Computed values

[r2SCAN+rVV10] MnCoB4 [Pmn21]: net moment = 0.00 μB per atom